r2SCAN gives diffusion of the pair of substitutional Mg and a vacancy on Si sites along the (114)[1-10] symmetric tilt grain boundary in C11b MoSi2 (remark: not checked against measurements; may be too low, as the bulk's cell is small) a segregation energy from the same defect in bulk MoSi2 (negative if bound) of -4.22 eV.

RPBE gives diffusion of the Mo self-interstitial along the coincidence interface of tetragonal MoSi2(110) with N-terminated TiN(111) (lattices matched 4:9 by surface cells, in-plane rotation 0.1°, TiN lattice strained to fit by 0.9% and 0.6%) (remark: the same calculation in r2SCAN missed its lab check; an idealized interface) a segregation energy from the same defect in bulk MoSi2 (negative if bound) of -7.35 eV.